Computed values

We ran rev-vdW-DF2 on an ordered monolayer of the carboxylic acid C12H22O2 (R-COOH → RCOO* + ½ H2, R = undec-10-enyl) on bare Cu(100) (3.94 molecules per nm², 1 per cell) (remark: this kind of calculation missed its lab check) and found that its ML thickness (top atom of uncoated substrate to top atom of film, leaving out H) is 11.4 Å. We ran rev-vdW-DF2 on an ordered monolayer of the phosphonic acid C4H11O3P (R-PO(OH)2 → RPO3H* + ½ H2, R = butyl) on clean (100) facet of TiC (coverage 3.06 molecules nm⁻², 2 per surface cell) (remark: this kind of calculation missed its lab check) and found that its ML thickness (top atom of uncoated substrate to top atom of film, leaving out H) is 5.7 Å. When an ordered monolayer of the alkyne C8H6 (R-C≡CH → RCC* + ½ H2, R = phenyl) on clean Ag(111) (coverage 3.97 molecules nm⁻², 2 per surface cell) is calculated with rev-vdW-DF2 (remark: this kind of calculation missed its lab check), the ML thickness (top atom of uncoated substrate to top atom of film, leaving out H) is 5.8 Å. We ran rev-vdW-DF2 on an ordered monolayer of the sulfonic acid C10H5F17O3S (R-SO3H → RSO3* + ½ H2, R = 1H,1H,2H,2H-perfluorodecyl) on clean Al(111) (coverage 2.9 molecules nm⁻², 1 per surface cell) (remark: this kind of calculation missed its lab check) and found that its ML thickness (top atom of uncoated substrate to top atom of film, leaving out H) is 13.6 Å. We ran rev-vdW-DF2 on an ordered monolayer of the carboxylic acid C9H18O2 (R-COOH → RCOO* + H*, R = octyl, H* on a surface anion) on bare β-Ga2O3(010) (4.37 molecules per nm², 3 per cell) (remark: this kind of calculation missed its lab check) and found that its ML thickness (top atom of uncoated substrate to top atom of film, leaving out H) is 10.1 Å. We ran rev-vdW-DF2 on an ordered monolayer of the amine C12H27N (R-NH2 → RNH2*, R = dodecyl) on clean (101̄0) facet of GaN (coverage 4.06 molecules nm⁻², 2 per surface cell) (remark: this kind of calculation missed its lab check; protons moved, so the layer isn't quite the equation's product) and found that its ML thickness (top atom of uncoated substrate to top atom of film, leaving out H) is 12.3 Å. We ran rev-vdW-DF2 on an ordered monolayer of the sulfonic acid C6H6O3S (R-SO3H → RSO3* + ½ H2, R = phenyl) on clean Pt(111) (coverage 3.75 molecules nm⁻², 1 per surface cell) (remark: this kind of calculation missed its lab check; includes a rearrangement of the surface) and found that its ML thickness (top atom of uncoated substrate to top atom of film, leaving out H) is 7.3 Å. When an ordered monolayer of the carboxylic acid C7H6O2 (R-COOH → RCOO* + ½ H2, R = phenyl) on bare Re(0001) (5.08 molecules per nm², 2 per cell) is calculated with rev-vdW-DF2 (remark: this kind of calculation missed its lab check), the ML thickness (top atom of uncoated substrate to top atom of film, leaving out H) is 7.0 Å. When an ordered monolayer of the phosphonic acid C18H39O3P (R-PO(OH)2 → RPO3H* + ½ H2, R = octadecyl) on bare Ir(111) (5.24 molecules per nm², 1 per cell) is calculated with rev-vdW-DF2 (remark: this kind of calculation missed its lab check), the ML thickness (top atom of uncoated substrate to top atom of film, leaving out H) is 26.0 Å. When an ordered monolayer of the thiol C7H8S (R-SH → RS* + H*, R = benzyl, H* on a surface anion) on rutile SnO₂, clean (110) surface (coverage 3.11 molecules nm⁻², 2 per surface cell) is calculated with rev-vdW-DF2 (remark: this kind of calculation missed its lab check; sensitive to the slab's thickness), the ML thickness (top atom of uncoated substrate to top atom of film, leaving out H) is 4.8 Å.